DFT results

crystal  space group  system  theory  result
Bi2SeS2  No. 12  -  r²SCAN+D4  magnetic moment 0.00 μ_B/atom
PdCaO2  No. 123  -  r2SCAN  incompressibility 133 GPa
(CO2)(SO2F2)  P-421m  (111) surface  r²SCAN+rVV10  specific surface energy 0.12 J/m2
Al5Ru8Ta3  No. 123  -  r2SCAN  magnetic moment 0.00 μ_B/atom
PdGe11O24  P1  -  r²SCANh  computed band gap with SOC 3.30 eV; calculated density 6.51 g/cm3; formation energy with respect to competing phases 42 meV per atom
AgHfF7  P21  -  r²SCAN+rVV10  magnetic moment 0.00 μ_B/atom
Ti5Ge2Ta2N10  P-3m1  (0001) surface  r2SCAN  specific surface energy 0.06 J/m2
PdRhLaSi2  No. 119  (1 1 2) surface plane  r2SCAN  work function φ 3.82 eV